Simulation summary

compound & system & functional & remark & result \\
\hline
substitutional Cl on the O site in amorphous In-Zn-O (In:Zn = 1:3) & O site originally coordinated by three In (2.08, 2.11, 2.35 Å) and one Zn (2.15 Å) & DD-PBE0 & a learned potential made the glass; not checked against measurements; one site in one model & ΔE_rxn of O vacancy filling (½Cl2 reference, charge 0 → +1, E_F = E_C, negative when favored) -0.86 eV; ΔE_rxn of O vacancy filling (½Cl2 reference, charge +2 → +1, E_F = E_C, negative when favored) -0.96 eV \\
P substituting for Si at the coincidence interface of Si-terminated CoSi2(111) with Ta-terminated WC-type TaN(0001) & substituting on the most open Si site, one solute atom per 0.86 nm², matched at 7:12 surface cells, rotated by 10.9°, TaN strained by -2.2% and -2.2% & DFT-r2SCAN & not checked against measurements; an idealized interface, with no sites tried inside the TaN & segregation energy relative to a substitutional site in bulk CoSi2 (negative = favorable segregation) -0.55 eV \\
underdense amorphous InGaZnO4 of density 4.75 g/cm³ & O atom (neighbours Ga at 1.82 Å (which has 4 O), In at 2.05 Å (4 O), Zn at 2.17 Å (4 O); 3.08 Å from the defect) at an O vacancy holding one H (charge +1; as H on metal; the missing O was bonded to 2 In and 1 Ga; nearest metals Ga at 1.7 Å, In at 2.1 Å, Zn at 3.3 Å, In at 3.4 Å and In at 3.6 Å) & DFT-r2SCAN & such values missed their lab check; a learned potential made the glass; includes a lasting rearrangement of the glass & ¹⁷O QCC (C_Q) 4.42 MHz; quadrupolar asymmetry 0.57 \\
Pca2_1 ZrO2 (110) slab in vacuum (8 cation layers) & clean slab with relaxed in-plane lattice vectors, areas from the initial (as-cut) cell, polar axis along [001] & r²SCAN+rVV10 & not checked against measurements & surface energy σ (mean of both faces) 1.87 J/m²; ΔE vs. bulk monoclinic (P21/c) 576.7 meV per cation; E_rel of the parent crystal (reference: bulk monoclinic P21/c) 34.8 meV per cation; magnitude of the vacuum-level step across the film 0.00 eV \\
hydroxylated monoclinic HfO2(001), with 7.6 bridging OH per nm² & band of the bend of OH bonded to two Hf (mixed with the bend of OH bonded to three Hf; the 4th highest in wavenumber of 5 such; one mode per cell) at the reacting site after the step O-H* + HfCl4 → O-HfCl3* + HCl, 1.1 nm² cell & r²SCAN+rVV10 & not checked against measurements; the product may have lower forms; less sure, as it couples to atoms that were held & out-of-plane IR intensity per cell 5.1 km/mol \\
the gas-phase dissociation AlMe(O2CH) → Al(O2CH) + CH3 & - & ωB97M-V//ωB97X-D3(BJ) & not checked against measurements & bond dissociation energy at 0 K 1.69 eV \\
Mo(110) (clean surface) & reaction Hf(NMe2)4 → C8H23HfN4* + H* (by C-H scission; Hf(NMe2)4 = tetrakis(dimethylamido)hafnium) at a full inhibitor layer of bis(dimethylamino)dimethylsilane (bound by SiMe2(NMe2)2 → SiC6H17N2* + ½ H2; 2.0 per nm²), less one molecule per cell,, surface cell area 1.54 nm², p = 10 Pa & transition-state theory on r²SCAN+rVV10 & not checked against measurements; an unconfirmed saddle; assumes that the H is carried off; the inhibitors move aside, over an unknown barrier; with estimated vibrations & log10 of the net rate per site in s⁻¹ at 150 °C, ignoring competing reactions 4.1; log10 of the net rate per site in s⁻¹ at 250 °C, ignoring competing reactions 3.2; log10 of the net rate per site in s⁻¹ at 350 °C, ignoring competing reactions 1.8 \\
heavily doped Ge (Fd-3m) with Sb substituting for 1.56% of the host atoms (6.8×10²⁰ cm⁻³) & periodic charge-neutral doping, pristine r2SCAN lattice constants, SOC not included, using the L-valley conduction band edge & TASK on r²SCAN geometries & the same calculation in HSE06 missed its lab check; the sampled k-points may miss some valleys & optical bandgap increase of the undoped host with as many excess electrons in a homogeneous neutralizing background 0.530 eV; electron optical mass in the jellium-doped pure host at equal carrier density 0.166 m0; unscreened free-carrier plasma energy of the undoped crystal with as many electrons and a uniform neutralising background 2.38 eV \\
polar orthorhombic (Pca21) Hf0.5Zr0.5O2 with Sn on 6.25% of the cation sites & (001) film at -2% biaxial strain, one quasi-random Hf15Zr15Sn2O64 cell, single domain, axis 1 the long one and 3 along the polarization as counted from fluorite & DFT-PBEsol & not checked against measurements & stiffness tensor element c11 434 GPa; stiffness tensor element c22 391 GPa; stiffness tensor element c33 403 GPa; stiffness tensor element c23 147 GPa; stiffness tensor element c13 135 GPa; stiffness tensor element c12 193 GPa \\
SiMe3(NMe2) adsorbed on a free monolayer of MoS2, with one top S in 16 missing & undissociated, 0.72 molecules/nm² & RPBE-D3//r²SCAN+rVV10 & not checked against measurements & adsorption energy (negative if bound) -0.67 eV \\
gaseous AlMe(NH3) & name: ammine(methyl)aluminium & ωB97M-V without VV10//ωB97X-D3(BJ) & not checked against measurements & mean electronic polarisability at zero frequency 12.8 Å³ \\
bare Cu(111) & ordered monolayer of the thiol C4H10S (R-SH → RS* + ½ H2, R = butyl), 3.64 molecules per nm², 1 per cell & rev-vdW-DF2 & this kind of calculation missed its lab check; without the metal adatoms that real thiolates bind & SAM thickness (uncoated surface's top atom to molecules' top atom, H atoms excluded) 5.0 Å \\
pre-reactive complex for the oxidative addition reaction Co(CO)2(NO) + HCl → CoHCl(CO)2(NO) in the gas phase & calculated as a singlet & PBE0-D3(BJ)//ωB97X-D3(BJ) & not checked against measurements; spin-contaminated & ΔH_298 with respect to the isolated reactants 12.4 kJ/mol \\
the reactant complex of the gas-phase insertion SiH2Cl2 + SiH2 → SiH3SiHCl2 & singlet & PW6B95-D3(BJ)//ωB97X-D3(BJ) & not checked against measurements & ΔH_298 with respect to the isolated reactants -45.6 kJ/mol \\
decomposition of the OH adsorbate to H and O adatoms on aluminum-terminated Al3Ta(110) & - & r²SCAN+rVV10//rev-vdW-DF2 & the same calculation in rev-vdW-DF2 missed its lab check & forward barrier E_a,fwd, referenced to the adsorbed reactant 1.01 eV \\
monoclinic (P21/c) Hf0.5Zr0.5O2 with Al on 6.25% of the cation sites, Sc on 6.25% of the cation sites and compensating vacancies on 3.12% of the O sites & stress-free, one quasi-random Hf14Zr14Al2Sc2O62 cell & HSE06 on r²SCAN+rVV10 geometries & not checked against measurements & calculated energy band gap (counting any defect levels) 5.25 eV \\
dissociation of adsorbed CH3CC into adsorbed CH2CC and H on the Al/Co-terminated CoAl(110) surface & - & r²SCAN+rVV10//rev-vdW-DF2 & not checked against measurements; the slab's lower magnetic state isn't used & ΔE_rxn (species adsorbed separately) 0.10 eV \\
a-InGaZnO (In:Ga:Zn = 2:1:1) & O atom (bonded to 3 In and 1 Ga; 3.28 Å from the defect) at an O vacancy (charge 0; the missing O was bonded to 1 In, 1 Ga and 1 Zn; nearest metals Zn at 1.5 Å, Ga at 1.7 Å, In at 2.1 Å, Ga at 2.9 Å and Zn at 3.5 Å) & LAK on r²SCAN geometries & such values missed their lab check; a learned potential made the glass & ¹⁷O QCC (C_Q) -2.18 MHz \\
COH(ads) → CO(ads) + H(ads) on Si-terminated NbSi2(10-12) & - & r²SCAN+rVV10//rev-vdW-DF2 & not checked against measurements & ΔE_rxn (species adsorbed separately) -0.94 eV \\
a-InGaZnO (In:Ga:Zn = 2:2:1) & O atom (bonded to 1 In, 1 Ga and 2 Zn; 3.67 Å from the defect) at interstitial H (charge -1; as H on metal; nearest metals Zn at 1.9 Å, In at 1.9 Å, In at 2.1 Å, In at 3.2 Å and In at 3.3 Å) & DFT-r2SCAN & such values missed their lab check; a learned potential made the glass; usually not the lowest form at this charge & ¹⁷O QCC (C_Q) -3.57 MHz; quadrupolar asymmetry 0.67 \\
α-cristobalite SiO2(101) slab bearing 4.9 single silanols (≡Si-OH) per square nanometer of surface & band of the Si-O stretch of OH bonded to Si (mixed with the motion of the slab's own bonds; the lower in wavenumber of 2 such; one mode per cell) at the reacting site after the step O-H* + SiMe2(NMe2)2 → O-SiMe(NMe2)2* + CH4, 1.6 nm² supercell & DFT-PBEsol & not checked against measurements; the product may have lower forms; rough, from few k-points & IR intensity per cell summed over both in-plane directions 220 km/mol \\
GaF3(01-12) with one added GaF3 unit & reaction GaCl* + 2 F* → GaF2Cl(g) at the added Ga atom (originally bonded to 6 F), 2.01 nm² cell & r²SCAN+rVV10 & not checked against measurements & energy required for desorption of the etch product 2.89 eV \\
La substituting for Hf paired with an O vacancy at the 180° domain wall on (010) in polar orthorhombic (Pca2₁) Hf0.5Zr0.5O2 & tetragonal motif retained, polar layers lined up, [001] layered cation order, net defect charge +1 e, frac. coords (0, 0, 0) and (-0.25, -0.25, -0.25) in the nonpolar parent, O site (CN 3), 53 Å² of DW per defect, DW migration via O displacement within its own cation tetrahedron & r²SCAN+rVV10 & not checked against measurements & barrier to domain-wall motion in the defect-free reference, same wall area 0.141 eV \\
Cl-covered Si(110) & reaction SiH2(g) + Cl* → SiH2Cl* (insertion in a surface bond) at a surface Si atom, 1.25 nm² cell & transition-state theory on HSE06-D3(BJ)//r²SCAN+rVV10 with a CCSD(T) cluster correction & not checked against measurements; a structure isn't fully relaxed; includes the strain of a crowded layer & log10 r (r in s⁻¹ per free site), from the gas phase at 1 Torr and 400 °C 0.2; log10 r (r in s⁻¹ per free site), from the gas phase at 1 Torr and 600 °C 0.6; log10 r (r in s⁻¹ per free site), from the gas phase at 1 Torr and 800 °C 0.9; log10 r (r in s⁻¹ per free site), from the gas phase at 1 Torr and 1000 °C 1.2 \\
gas-phase dissociation LaCl2(NMe2)⁻ → LaCl2 + NMe2⁻ & - & ωB97M-V//ωB97X-D3(BJ) & not checked against measurements & 0 K dissociation energy 4.18 eV \\
gas-phase dissociative ionization e⁻ + [InH3]2 → InH3⁺ (as loosely held pieces) + InH3 + 2 e⁻ & - & r²SCAN-D4//ωB97X-D3(BJ) & not checked against measurements & thermodynamic threshold energy at 0 K 10.52 eV \\
zinc- and titanium-codoped wurtzite AlN, with 16.7% and 16.7% of cation sites occupied, respectively & no applied stress, one quasirandom Al32Zn8Ti8N48 supercell, single-domain homogeneous reversal by way of the h-BN-type structure & r²SCAN+rVV10 & this method missed its lab check; real films switch at far lower fields & ideal coercive field from the steepest point of the switching energy profile, forward 21.0 MV/cm; intrinsic E_c from the steepest slope of the path (backward) 20.4 MV/cm \\
first transition state in the wet etching of TiO2 by F⁻(aq), modeled as Ti-O bond breaking in the TiF3-OTi(OH)3 cluster & 3 further explicit waters, etchant at 1 mol/L, a path on which the metal first binds the new group; at this point: Ti-F forms and H transfer & ωB97M-V/SMD//B3LYP-D4 & - & Ti-O Wiberg bond order (bond to the leaving group) 1.01; IAO-derived charge of the titanium center 1.62 e; IAO-derived partial atomic charge on the O being displaced -0.75 e; Wiberg bond index (WBI) for the incipient Ti–F bond 0.06 \\
Hf-doped SrTiO3 perovskite (1 Hf replacing Ti per 4 f.u.) & coherently strained (001) film, biaxial ε_∥ = 0%, P1 symmetry, referred to pseudocubic axes with b ≥ a & DFT-PBEsol & the same calculation in PBEsol on the r2SCAN+rVV10 structure missed its lab check; for one orientation of the dopants & high-frequency dielectric constant along a 5.51; high-frequency dielectric constant along b 5.52; c-axis electronic dielectric constant 5.43 \\
added lithium atom in borosilicate glass with B:Si = 4:15 & E_F = E_g/2 above the VBM & r²SCAN+rVV10 on r²SCAN geometries & not checked against measurements; the glass is a bond-switching model & equilibrium charge state 1 e \\
reaction BC* → B* + C* on Al/Sc-terminated Al3Sc(111) & - & optB88-vdW//rev-vdW-DF2 & the same calculation in rev-vdW-DF2 missed its lab check & forward barrier E_a,fwd, referenced to the adsorbed reactant 1.03 eV \\
bare C54-phase TiSi2(001) & MoO2Cl2 adsorbed on a full inhibitor layer of 3-hexyne (bound by hexyne → C6H9* + H*; 2.6 per nm²), less one molecule per cell,, 1.57 nm² surface unit cell & optB88-vdW//r²SCAN+rVV10 & not checked against measurements; its electronic state is in doubt; the slab has a lower form & adsorption energy for molecular (undissociated) adsorption, negative if favourable -4.50 eV \\